MACE-MPA-0 (machine-learned potential) predicts that a neutral Ni vacancy (site 1 of 4) in MnFePd2Ni4 [Pmm2] (32-atom cell, from the pure elements) has a formation energy of 1.5 eV.
MS2 predicts that a neutral O vacancy (site 2 of 5) in Li2UMo2O10 [P-1] (30-atom cell, from the pure elements) (remark: doubtful: it includes the strain energy of another functional's geometry) has a formation energy of 4.9 eV.
HSE06 gives a neutral missing Ta atom (Va_{Ta}) in Ta₂V₃Ni [R3̄m] (pure-element reservoirs, 24-atom supercell) (remark: doubtful: it includes the strain energy of another functional's geometry) a formation energy of 4.5 eV.
optB88-vdW gives a neutral missing Ba atom (v_{Ba}) in Ba₂H₃I [P3̄m1] (pure-element reservoirs, 24-atom supercell) a formation energy of 4.3 eV.
MS0 predicts that a neutral N interstitial in HfCo2NiSi5 [P3m1] (36-atom cell, from the pure elements) (remark: doubtful: it includes the strain energy of another functional's geometry) has a formation energy of -1.1 eV.
HSE06 predicts that a neutral missing Se atom (v_{Se}) (site 1 of 3) in Pb₅SnSe₃Te₃ [Cm] (pure-element reservoirs, 36-atom supercell) (remark: doubtful: it includes the strain energy of another functional's geometry) has a formation energy of 2.5 eV.
r2SCAN gives a neutral Mo vacancy in B2 WMo [Pm-3m] (32-atom cell, W-rich) a formation energy of 3.6 eV.
HSE06 predicts that a neutral Mo-on-Ti antisite (Mo_{Ti}) (site 2 of 2) in Ti₂MoAl₅ [P4/mmm] (pure-element reservoirs, 32-atom supercell) (remark: doubtful: it includes the strain energy of another functional's geometry) has a formation energy of 0.4 eV.